Simulation summary

| Crystal | Symmetry | Case | Theory | Remark | Result |
|---|---|---|---|---|---|
| Ga7P2N4Sb | R3m | - | HSE12s | - | V/N 16 Å3/atom |
| MoRb2OCl5 | I4mm | - | DD-r2SCANH | - | highest spin moment of any atom 0.942 Bohr magnetons |
| Al4CuIr5 | P4/mmm | - | DFT-PBEsol | - | V/N 13 Å3/atom |
| SnVS3Se | Pm | on the lattice of TaSnS3Se | rev-vdW-DF2 | - | density of electronic states g(E) within roughly 0.2 eV on either side of the Fermi level 0.426 states/eV per atom; spin polarization around the Fermi energy 30.08 %; highest spin moment of any atom 0.542 Bohr magnetons |
| Li6TaBiO8 | Fmm2 | -3% uniaxial strain along [010], other dimensions held | DFT-PBEsol | doubtful | direction-averaged hole mass mh (harmonic mean) 2.459 mₑ |
| BeZnPb2As4 | Fmm2 | - | DFT-PBEsol | - | density of electronic states g(E) within roughly 0.4 eV on either side of the Fermi level 0.137 states/eV per atom |
| NiPt7 | I4/mmm | - | EAM (force field) | not the ground state | incompressibility 281 GPa |
| Zn4Pd3CuBa2 | C222 | -1% uniaxial strain along [100] | DFT-HSE06 | - | density of electronic states g(E) within roughly 0.2 eV on either side of the Fermi level 0.385 states/eV per atom; E_strained − E_unstrained 0.267 meV/atom; axial stress under uniaxial loading (tensile positive) -0.364 GPa |
| 3R-calcium disilicide | R-3m | - | MACE-MPA-0 (machine-learned potential) | - | incompressibility 72 GPa |
| Al4CO4 | Cmc21 | +6.75% shear strain between [010] and [100] | LAK | - | median ħω of optical transitions 10.06 eV |
| Ni3C | P6322 | +2.25% biaxial strain in the (10-10) plane | DFT-r2SCAN | - | V/N 10 Å3/atom |
| IrFe5 | Cmmm | - | r2SCAN-L | - | computed electronic band gap 0.0 eV |
| TlLi2BiCl6 | R-3 | at 1 GPa | SevenNet-0 (machine-learned potential) | - | V/N 28 Å3/atom |
| CsZn4P2As | P4/mmm | - | DFT-r2SCAN | - | C33 60.73 GPa; C44 21.35 GPa; ν_VRH 0.241; vL (polycrystal) 3.939 km s⁻¹; vt (polycrystal) 2.300 km s⁻¹; θD from the mean sound velocity 270.9 K |
| PbCo2V | Fm-3m | - | DFT-PBEsol | - | V/N 14 Å3/atom |
| Ru2Fe2Ti2ZrHf | P-4m2 | - | SevenNet-l3i5 (machine-learned potential) | - | C44 30.97 GPa; ν_VRH 0.413; vL (polycrystal) 5.046 km s⁻¹; vt (polycrystal) 1.938 km s⁻¹; θD from the mean sound velocity 263.0 K |